Calculated properties

With DFT-r2SCAN, we obtain for an O atom in an interstitial site of the asymmetric 22° (10 -9 -1 7)/(5 -11 6 7) GB in hcp Ru (site ranked 11 of 136 by stability with a machine-learned interatomic potential (1 = most stable), 0.84 solute atoms/nm²) (remark: not checked against measurements; the solute changed the boundary's structure) a ΔE_seg (reference: solute at its most stable site in bulk Ru, negative = favourable) of -2.13 eV.